{"compound": "Ti2MnNiRh2Al2", "space_group": "P-4m2", "method": "r2SCAN", "permittivity at 633 nm (ε1)": 15, "permittivity at 633 nm (ε2)": 24}
{"compound": "CsKPbF6", "space_group": "P312", "method": "HSE06", "computed band gap [eV]": 5.8}
{"compound": "EuLuCuTe3", "space_group": "Cmcm", "method": "r²SCAN+rVV10 shifted to the HSE06 gap", "computed onset above band gap [eV]": 0.28, "onset of direct absorption at 10 per μm [eV]": 2.71, "direct absorption at 589 nm [per μm]": 3.9, "efficiency of an ideal solar cell 0.5 μm thick by direct absorption [%]": 23.2}
{"compound": "AlVTe2O8", "space_group": "P21/c", "method": "r²SCAN+rVV10", "field gradient Vzz (Al) [×10²¹ V/m²]": -1.89, "field gradient's asymmetry (Al)": 0.75, "quadrupole coupling size (Al) [MHz]": 6.69, "highest NQR line (Al) [MHz]": 1.84, "field gradient Vzz (V) [×10²¹ V/m²]": 2.86, "field gradient's asymmetry (V)": 0.71}
{"compound": "KMnCr2O8", "space_group": "P-1", "method": "r²SCAN+U shifted to the HSE06 gap", "computed onset above band gap [eV]": 0.07, "onset of direct absorption at 10 per μm [eV]": 2.70, "direct absorption at 589 nm [per μm]": 0.00, "efficiency of an ideal solar cell 0.5 μm thick by direct absorption [%]": 5.3}
{"compound": "SrZrN2", "space_group": "I41/amd", "method": "r2SCAN", "electron effective mass [m_e]": 0.14}
{"compound": "cobalt digermanide", "space_group": "Cmce", "method": "r2SCAN", "nearest neighbours (Co–Ge) [Å]": 2.44}
{"compound": "Hf4GaC3", "space_group": "P63/mmc", "method": "r2SCAN", "interband ε2 (0.5 eV)": 33, "interband ε2 (0.75 eV)": 25, "interband ε2 (1 eV)": 20, "interband ε2 (1.25 eV)": 21, "interband ε2 (1.5 eV)": 20, "interband ε2 (2 eV)": 22}
{"compound": "Hf4SiC2Sb", "space_group": "P-6m2", "method": "r2SCAN", "reflectance (450 nm) [%]": 50, "reflectance (550 nm) [%]": 49, "reflectance (633 nm) [%]": 52, "reflectance (650 nm) [%]": 53}
{"compound": "Rb3SmV2O8", "space_group": "P-3m1", "method": "r2SCAN", "remark": "4f levels left out", "energy above hull [meV/atom]": 0.0, "density [g/cm³]": 4.21}
{"compound": "Rb2CuVS4", "space_group": "Fddd", "method": "r²SCAN+rVV10", "electron mass (along a) [m_e]": 2.1, "electron mass (along b) [m_e]": 3.7, "electron mass (along c) [m_e]": 15}
{"compound": "Mg2ZnGa", "space_group": "P21/m", "method": "r2SCAN", "colour CIELAB (L*)": 89, "colour CIELAB (a*)": 2, "colour CIELAB (b*)": -3, "colour CIELAB (C*)": 4}
{"compound": "La4Pd2Cu5", "space_group": "P2/m", "method": "r2SCAN", "plasma frequency [eV]": 3.23, "rms Fermi velocity [×10⁵ m/s]": 3.79, "resistivity times mean free path [×10⁻¹⁶ Ω m²]": 19.1, "lowest plasma frequency [eV]": 2.89, "highest plasma frequency [eV]": 3.49, "resistivity times mean free path along best axis [×10⁻¹⁶ Ω m²]": 16.7}
{"compound": "Ca3Au7Ga4", "space_group": "C2/m", "method": "r2SCAN", "states at the Fermi level per eV per atom of its element (Ca 3d)": 0.33, "states at the Fermi level per eV per atom of its element (Au 5d)": 0.085, "states at the Fermi level per eV per atom of its element (Ga 4s)": 0.061, "states at the Fermi level per eV per atom of its element (Ga 4p)": 0.54}
{"compound": "C4H32Ca3O26P2", "space_group": "P-1", "method": "r²SCAN+rVV10", "electrons per atom (filled shells, H 1s)": 0.4, "band centre from the valence band top (filled shells, H 1s) [eV]": -6.66, "electrons per atom (filled shells, C 2p)": 2.2, "band centre from the valence band top (filled shells, C 2p) [eV]": -5.19, "electrons per atom (filled shells, P 3p)": 1.3, "band centre from the valence band top (filled shells, P 3p) [eV]": -4.82}
{"compound": "Rb2Li2PaS4", "space_group": "C2/m", "method": "r²SCAN+rVV10", "electron mass (along b) [m_e]": 3.0, "electron mass (along c) [m_e]": 9.4}